First-principles data

[rev-vdW-DF2] Ir(CH2CHCH2)(CO)3(ads) → Ir(CH2CCH2)(CO)3(ads) + H(ads) on Ir(211) at a CO precoverage of 7.7 nm⁻², A = 1.82 nm²: C-H distance in the transition state (breaking bond) = 1.49 Å, magnitude of the transition state's imaginary frequency (rigid slab) = 641 cm-1, net Bader charge on the adsorbate in the transition state = -0.19 e, zero-point correction to the forward barrier = -0.10 eV